First-principles data

Compound & Case & Functional & Remark & Result \\
\hline
reaction cyclo[CH(SiCl2)CHCHCHCH]* → cyclo[CH(SiCl)CHCHCHCH]* + Cl* on CoSi2(111) & - & non-spin-polarized r²SCAN+rVV10//rev-vdW-DF2 & the same calculation in rev-vdW-DF2 missed its lab check; these minima needn't be the lowest & activation barrier of the forward step, referenced to the local minimum just before the saddle point 0.279 eV; reverse activation barrier from the local minimum immediately after the transition state 0.393 eV \\
a-Si₂N₂O (NH₂: 1.7 nm⁻², OH: 3.4 nm⁻², NH: 3.4 nm⁻²) & reaction N-H* + Ge2H6 → N-GeH3* + GeH4, 1.18 nm² cell, gas at 10 Pa & transition-state theory on rev-vdW-DF2//r²SCAN+rVV10 & this method missed its lab check on sticking probabilities; a higher saddle may lie on the way; an approximate top, which may be no true saddle; its edge-sharing tetrahedra may be unusually reactive; one patch of a glass that a learned potential made; the slab has a lower form; with estimated vibrations & log10 of the net rate per site in s⁻¹ at 150 °C, ignoring competing reactions -15.4; log10 of the net rate per site in s⁻¹ at 250 °C, ignoring competing reactions -12.4; log10 of the net rate per site in s⁻¹ at 350 °C, ignoring competing reactions -10.4; log10 of the net rate per site in s⁻¹ at 450 °C, ignoring competing reactions -9.0 \\
the aqueous cleavage of the Si-O bond of Si(NH2)3-OSiH3 (a cluster model of silicon oxynitride) by water & 3 further explicit waters, in pure water, associative path & LC-ωPBE-D3(BJ)/SMD//B3LYP-D4 & this method missed its lab check; in ωB97M-V/SMD it lies below a neighboring minimum, so is no barrier from that side & TS2 free energy vs. free reactants (2 H transfers, 25 °C) 58.7 kJ/mol \\
β-Si₃N₄ (0001) facet functionalized with NH₂ at 6.0/nm² and NH at 6.0/nm² & F atom (in F4H2NW; bonded to W; accepting an H bond from N; one of 3 alike) of the adsorbed product of the step N-WF5* + NH3 → N-WF4(NH2)* + HF (earlier: WF6 binds at N-H and loses F as HF), coverage 0.67 per nm² & r²SCAN ΔSCF on r²SCAN+rVV10 geometries & not checked against measurements; the product may have lower forms & ΔBE(F 1s) vs. F bonded to W in WF₆(g) -5.19 eV; initial-state contribution to the F 1s core-level shift relative to F bonded to W in gas-phase WF₆ -3.95 eV; final-state term of ΔBE(F 1s) vs. gas-phase WF₆ (reference F bonded to W) -1.24 eV \\